Calculated properties

At the CCSD(T)//ωB97X-D3(BJ) level, the gas-phase ion-pair formation e⁻ + SnMe2I → SnMe2⁺ + I⁻ + e⁻ (remark: not checked against measurements) shows a thermodynamic threshold (T = 0 K) of 6.57 eV.